First-principles data

CaCd3O4 in P4/mmm, Sb substituting for Cd (site 2 of 2), 8.33% Sb / DFT-PBEsol / density of states within about 0.4 eV of the Fermi energy 0.055 states/eV per atom
Hf2Zr2S5Te3 in Pm, two-dimensional crystal, 2 layers / r2SCAN+D3(BJ) (remark: doubtful) / work function 5.1 eV
Sr2Pt2Al3 in C2/m, (001) facet, 19.4 Å film / BEEF-vdW / work function 3.5 eV
Ba2InGa7 in P-4m2, neutral Ba-on-Ga antisite (site 2 of 5), 30-atom cell, from the pure elements / DFT-PBEsol / defect formation enthalpy ΔH_f 1.6 eV
In4SbSe3 in I4/mmm, (100) facet, 14.7 Å film / DFT-HSE06 / computed band gap 0.0 eV
Sc2HfZn6 in P6/mmm / HISS / computed band gap 0.0 eV
ScGa2AlO6 in C2/c, (001) facet, 10.3 Å film / DFT-HSE06 / conduction band minimum below the vacuum level 3.3 eV
Tl2Pb2Se3 in C2/m / DFT-HSE06 / atomic volume 33 A^3/atom
AuAg2Sn in I-4m2 / DFT-r2SCAN / computed band gap 0.0 eV
Hf3Ti2Ge3 in P63/mcm, neutral germanium interstitial (Ge_i), 32-atom cell, from the pure elements / DFT-PBEsol / defect formation enthalpy ΔH_f 0.3 eV
Sn3Si3CGe5 in Cm, neutral missing tin atom (V_Sn) (next to 1 C), 36-atom cell, from the pure elements / DFT-r2SCAN / defect formation enthalpy ΔH_f 2.5 eV
ZnMoO4 in P2/c, Se substituting for Zn, 1 in 4 / PBEsol+DMFT / largest persistent d-electron local moment in the paramagnet 0.864 μ_B / highest instantaneous on-site magnetic moment of the d electrons 1.646 μ_B
BaRhAl6 in P4/mmm / DFT (LDA) / density of states within about 0.4 eV of the Fermi energy 0.386 states/eV per atom
B6As5Sb in Pm, silicon atom occupying a boron lattice site (Si_B) (site 6 of 6), 1 in 24 / DFT-r2SCAN / a-axis lattice constant 5.999 Å / lattice constant b 3.458 Å / unit-cell edge length c 8.487 Å / average of the 4 shortest interatomic distances from the doping site 2.302 Å / relative variation of the volume per atom 1.893 %
Ga8Te3Se5, two-dimensional crystal / DFT-HSE06 (remark: doubtful) / IP 6.1 eV
BiSbGeO5 in Cm / DFT-HSE06 (remark: doubtful: it includes the strain energy of another functional's geometry) / mixing energy relative to Bi2GeO5 and Sb2GeO5 in the Cmc21 structure 3.449 meV per atom
Mg2PN3 in Cmc21, Ga substituting for P, 1 in 6 / DFT (LDA) (remark: doubtful: the moment doesn't fit the electron count, so bands are partly filled on this k-mesh) / total spin magnetic moment of the cell 1.337 μ_B / maximum local spin moment 0.191 μ_B
Sc4SeS3 in Cmmm, phosphorus atom occupying a sulfur lattice site (P_S) (site 1 of 2), 1 in 12 / DFT-r2SCAN / density of states within about 0.4 eV of the Fermi energy 0.474 states/eV per atom
La2FeZnO6 in R-3, titanium atom occupying a lanthanum lattice site (Ti_La), 1 in 8 / DFT-PBEsol / density of states within about 0.4 eV of the Fermi energy 0.391 states/eV per atom / spin polarisation of the electronic states near the Fermi level -72.77 % / total spin magnetic moment of the cell 13 μ_B / maximum local spin moment 2.850 μ_B
ThZrTiO6 in Cm / SG4 / hole effective mass (harmonic mean over directions) 1.509 m0 / mixing energy relative to ThTi2O6 and ThZr2O6 in the C2/m structure 11.65 meV per atom
Ta4VMn5 in P4/mmm, (101) surface, 8.8 Å film / DFT-PBEsol / surface energy σ 3.7 J m⁻²
Y6Al2N in Fm-3m, neutral missing nitrogen atom (V_N), 36-atom cell / r2SCAN+D3(BJ) / density of states within about 0.4 eV of the Fermi energy 0.824 states/eV per atom
PtSbAs in P21/c / DFT-HSE06 / density of states within about 0.4 eV of the Fermi energy 0.131 states/eV per atom
W7Mo5 in Cmmm, neutral tungsten on the molybdenum site (W_Mo) (site 3 of 3), 24-atom cell, W-rich / r2SCAN+SOC / defect formation enthalpy ΔH_f 0.0 eV
Li2TiTeO6 in R3 / MACE-MPA-0 (machine-learned potential) / formation energy from the elements -2.2 eV atom⁻¹
HfZrS3Se in C2/m, sheet, 3 layers / rVV10 / cleavage energy E_cl 0.4 J m⁻²
Mg2Y in I41/amd, (001) facet, 6.9 Å film / mBEEF / density of states within about 0.2 eV of the Fermi energy 0.705 states/eV per atom
Hf6GeAs2 in P-62m, (10-10) facet, 18.7 Å film / DFT-HSE06 (remark: doubtful: it includes the strain energy of another functional's geometry) / surface energy σ 1.7 J m⁻²
Sr2Ni4SnSb3 in P-4m2, neutral Sn-on-Sr antisite, 30-atom cell / DFT-r2SCAN / average outward relaxation of the first-neighbor shell around the defect -0.032 Å / greatest distance moved by any host atom 0.213 Å
Zr2MoRh in P4/mmm, neutral missing molybdenum atom (V_Mo), 32-atom cell, from the pure elements / DFT-HSE06 (remark: doubtful: it includes the strain energy of another functional's geometry) / defect formation enthalpy ΔH_f 2.0 eV
hcp barium / DFT-PBEsol / density of states within about 0.4 eV of the Fermi energy 1.684 states/eV per atom
delafossite ScCuO2 in R-3m, Fe substituting for Cu, 1 in 7 / r2SCAN+rVV10 (remark: doubtful: the run may have ended in a false, metastable or unconverged electronic or spin state) / substitution energy E_sub 0.8 eV